DFT results

[DD-RSH-CAM with spin-orbit coupling] Ta2Mo2O11 (space group R-3m): theoretical DD-RSH-CAM minimum direct gap minus fundamental gap = 0.00 eV
[DD-RSH-CAM with spin-orbit coupling] Cd2 Hg1 S2 Se1 (space group #36): theoretical DD-RSH-CAM minimum direct gap minus fundamental gap = 0.00 eV